Simulation summary

Q: What does SevenNet-l3i5+D3(BJ) (machine-learned potential) give for Mg6SSeTe4 in P3m1 (under +3.38% shear between [0001] and [11-20])?
A: The E_strain is 1.202 meV atom⁻¹ and the τ_shear is 0.383 GPa.

Q: What does r2SCAN+D4 give for Ba2MgS2Br2 in I4/mmm (+3.6% biaxial strain in the (001) plane) (remark: doubtful: the reference from which the result counts may be unsound)?
A: The E_strain is 15.46 meV atom⁻¹.